DFT results

[r2SCAN] orthorhombic Ba2SiO4, Si 2p core level, reference: silicon, in space group 227: binding energy from the valence band top = 98.49 eV, binding energy shift = -0.30 eV, initial state part of the shift = -2.32 eV, screening part of the shift = 2.02 eV
[r2SCAN] Y2CF2 (#164), at 600 K: lattice thermal conductivity within one 100 nm grain (a) = 3.5 W/(m K), lattice thermal conductivity within one 100 nm grain (b) = 3.5 W/(m K), lattice thermal conductivity within one 100 nm grain (c) = 2.2 W/(m K)
[PBEsol] Mn3SnGe2 (P6/mmm): resistivity at 300 K (a) = 150 μΩ cm, resistivity at 300 K (c) = 28 μΩ cm
[r2SCAN+U] LiVP2O7 (P21), at 300 K: cubic forces at classical thermal displacements percent of harmonic = 13, four phonon percent of heat carrying phonons scattering = 14, tunnelling percent of conductivity = 6
[r2SCAN+SOC] SnHgCu2TeS3 (#8) (remark: The undoped crystal's own electrons and holes change the coefficient by 10 μV/K or more up to 10¹⁹ per cm³ at 300 K, up to 10²⁰ at 600 K and up to 10²⁰ at 900 K, and the second set's often at heavier doping and lower temperature too. Those values, of which some even have their sign reversed, hang on the gap, and on giving electrons and holes the same relaxation time. r2SCAN usually makes a gap too narrow. HSE06 gives these bands a gap of 0.51 eV): undoped Seebeck coefficient (best conducting, 300 K) = -5 μV/K, undoped Seebeck coefficient (best conducting, 600 K) = -11 μV/K, undoped Seebeck coefficient (best conducting, 900 K) = -17 μV/K, undoped Seebeck coefficient (second, 300 K) = -77 μV/K, undoped Seebeck coefficient (second, 600 K) = -85 μV/K, undoped Seebeck coefficient (second, 900 K) = -90 μV/K
[r2SCAN] MnMg3S4 (#13): rms displacement along one axis at 0 K (Mg) = 0.059 Å, rms displacement along one axis at 0 K (Mn) = 0.051 Å, rms displacement along one axis at 0 K (S) = 0.051 Å
[r2SCAN] SrC2O4·H2O (#2): percent change of axes for 1 percent of volume (a) = 0.10, percent change of axes for 1 percent of volume (b) = 0.16, percent change of axes for 1 percent of volume (c) = 0.32
[r2SCAN] LaBS3 (#33): electronic permittivity = 5.92, ionic permittivity = 8.24, refractive index = 2.43, birefringence = 0.114, reflectance below the gap = 0.174, electronic polarisability = 15.8 Å³ per formula unit